DFT results

crystal	case	method	remark	infrared intensity I_⊥ (per cell, field perpendicular to the surface plane) [km/mol]
hydroxylated α-cristobalite SiO2(101) (single silanols, 4.9 OH/nm²)	band of the antisymmetric C-H stretch of CH2 bonded to C and N (2 modes per cell) at the reacting site after the step O-SiMe3* + SiH2(NEt2)2 → O-SiH2(NEt2)* + SiMe3(NEt2) (earlier: SiMe3(NMe2) binds at O-H and loses NMe2 as HNMe2), cell area 1.6 nm²	r²SCAN+rVV10	not checked against measurements; the product may have lower forms	0.8